We ran r2SCAN meta-GGA on Au2Ba3Ge4Pd2 (Immm) and found that its plasma energy ħω_p is 2.89 eV, its r.m.s. Fermi speed is 3.32 ×10⁵ m/s, its product of electrical resistivity ρ and carrier mean free path λ is 21.7 ×10⁻¹⁶ Ω m², its lowest Drude plasma frequency is 2.14 eV, its ħω_p (max) is 3.29 eV and its ρ × λ (best axis) is 16.3 ×10⁻¹⁶ Ω m².